Calculated properties

formula, system, functional, remark, 0 K thermochemical limit for the reaction [eV]
gas-phase dissociative electron attachment e⁻ + SnH3(SMe) → SnH2(SMe) + H⁻, -, r2SCAN-D4//ωB97X-D3(BJ), not checked against measurements, 2.25
gas-phase dissociative ionization e⁻ + Rh(allyl)(CO)2 → Rh(allyl)(CO) + CO⁺ + 2 e⁻, -, B2GP-PLYP-D3(BJ)//ωB97X-D3(BJ), not checked against measurements, 16.07
F⁺ fragment ion production via e⁻ + SiF(OH)2 → Si(OH)2 + F⁺ + 2e⁻ in the gas phase, -, PBE0-D3(BJ)//ωB97X-D3(BJ), not checked against measurements, 22.00
dissociative electron attachment to gas-phase IrHF yielding IrH⁻ + F, -, CCSD(T)//ωB97X-D3(BJ), not checked against measurements; a ground state's spin is unsure, 2.49
H⁺ fragment ion production via e⁻ + AsHBr2 → AsBr2 + H⁺ + 2e⁻ in the gas phase, -, B2GP-PLYP-D3(BJ)//ωB97X-D3(BJ), not checked against measurements, 16.23
gas-phase dissociative ionization e⁻ + MoCp(NH2) → Mo(NH2) + Cp⁺ + 2 e⁻, -, r2SCAN-D4//ωB97X-D3(BJ), not checked against measurements; a structure keeps a stray imaginary mode, 11.78
dipolar dissociation (DD) channel e⁻ + AlFBr2 → Br⁻ + [AlFBr]⁺ + e⁻ (gas phase), -, B2GP-PLYP-D3(BJ)//ωB97X-D3(BJ), not checked against measurements, 8.96
the gas-phase dissociative ionization e⁻ + SnO(OH)2 → SnO(OH) + OH⁺ + 2 e⁻, -, ωB97M-V//ωB97X-D3(BJ), not checked against measurements, 15.81
the gas-phase dissociative electron attachment e⁻ + InMe(NH2)2 → InMe(NH2)⁻ + NH2, -, r2SCAN-D4//ωB97X-D3(BJ), not checked against measurements; a structure keeps a stray imaginary mode, 1.48
gas-phase dissociative ionization e⁻ + Si(tBu)F2 → SiF2⁺ + tBu + 2 e⁻, -, CCSD(T)//ωB97X-D3(BJ), not checked against measurements, 12.18
dissociative electron attachment to gas-phase TaI3 yielding TaI2⁻ + I, -, B2GP-PLYP-D3(BJ)//ωB97X-D3(BJ), "not checked against measurements; includes a large, rough spin-orbit shift; a ground state's spin is unsure", 1.66
gas-phase dissociative electron attachment e⁻ + Si(nPr)Cl → SiCl + nPr⁻, -, ωB97M-V//ωB97X-D3(BJ), not checked against measurements, 3.10
the gas-phase ion-pair formation e⁻ + GeF(OH) → Ge(OH)⁺ + F⁻ + e⁻, -, CCSD(T)//ωB97X-D3(BJ), not checked against measurements, 9.21
appearance of Ca⁺ from gas-phase CaS under electron impact (co-products: S + 2 e⁻), -, r2SCAN-D4//ωB97X-D3(BJ), not checked against measurements, 9.77
the gas-phase dissociative electron attachment e⁻ + TiCl2(NH2)2 → TiCl(NH2)2⁻ + Cl, -, r2SCAN-D4//ωB97X-D3(BJ), not checked against measurements; a ground state's spin is unsure, 4.08
the gas-phase dissociative ionization e⁻ + RuCl2(NH2) → RuCl(NH2)⁺ + Cl + 2 e⁻, -, CCSD(T)//ωB97X-D3(BJ), not checked against measurements, 11.52
gas-phase ion-pair formation e⁻ + TiF2(NMe2) → TiF2⁺ + NMe2⁻ + e⁻, -, r2SCAN-D4//ωB97X-D3(BJ), not checked against measurements, 11.13
the gas-phase dissociative electron attachment e⁻ + GeMe3Et → GeMe2Et + CH3⁻, -, ωB97M-V//ωB97X-D3(BJ), not checked against measurements, 3.39
dipolar dissociation (DD) channel e⁻ + ZrF(OH) → F⁻ + [Zr(OH)]⁺ + e⁻ (gas phase), -, CCSD(T)//ωB97X-D3(BJ), not checked against measurements; a ground state's spin is unsure, 9.54
the gas-phase dissociative ionization e⁻ + CHClI2 → CClI2 + H⁺ + 2 e⁻, -, CCSD(T)//ωB97X-D3(BJ), -, 17.48
gas-phase ion-pair formation e⁻ + HfEt(NMe2)3 → HfEt(NMe2)2⁺ (rearranged) + NMe2⁻ + e⁻, -, B2GP-PLYP-D3(BJ)//ωB97X-D3(BJ), not checked against measurements, 9.09
gas-phase reaction of Re(OH) with a free electron to produce Re and the OH⁻ anion, -, PBE0-D3(BJ)//ωB97X-D3(BJ), "not checked against measurements; includes a large, rough spin-orbit shift", 2.02
Ta–Cl bond cleavage on electron attachment to gas-phase TaCl giving Cl⁻ and neutral Ta, -, CCSD(T)//ωB97X-D3(BJ), not checked against measurements; a ground state's spin is unsure; an atom's spin-orbit lowering may be too small, 0.76
dissociative electron attachment to gas-phase SbH2Cl yielding SbH2⁻ + Cl, -, B2GP-PLYP-D3(BJ)//ωB97X-D3(BJ), not checked against measurements, 1.92
gas-phase dissociative electron attachment e⁻ + AlMe2(NMe3) → AlMe(NMe3) + CH3⁻, -, PBE0-D3(BJ)//ωB97X-D3(BJ), not checked against measurements, 2.46
gas-phase dissociative ionization e⁻ + GeMe2Et → GeMeEt + CH3⁺ + 2 e⁻, -, ωB97M-V//ωB97X-D3(BJ), not checked against measurements, 11.75
dipolar dissociation (DD) channel e⁻ + SiHF2 → F⁻ + [SiHF]⁺ + e⁻ (gas phase), -, ωB97M-V//ωB97X-D3(BJ), not checked against measurements, 11.15
dipolar dissociation (DD) channel e⁻ + FCO → O⁻ + [CF]⁺ + e⁻ (gas phase), -, CCSD(T)//ωB97X-D3(BJ), not checked against measurements, 14.47
gas-phase dissociative electron attachment e⁻ + Hf(OMe) → Hf + OCH3⁻, -, CCSD(T)//ωB97X-D3(BJ), not checked against measurements; an atom's spin-orbit lowering may be too small, 3.79
gas-phase dissociative electron attachment e⁻ + BMe2(OMe) → BMe2 + OCH3⁻, -, CCSD(T)//ωB97X-D3(BJ), not checked against measurements, 4.36
gas-phase dissociative electron attachment e⁻ + CoEt(CO)3 → Co(CO)3 + C2H5⁻, -, r2SCAN-D4//ωB97X-D3(BJ), not checked against measurements; the double hybrid and the other functionals disagree, 2.39
dissociative ionization of gas-phase C2F3I by electron impact to give C2F3⁺ + I + 2e⁻, parent molecule: trifluoroiodoethylene, ωB97M-V//ωB97X-D3(BJ), a ground state's spin is unsure, 12.74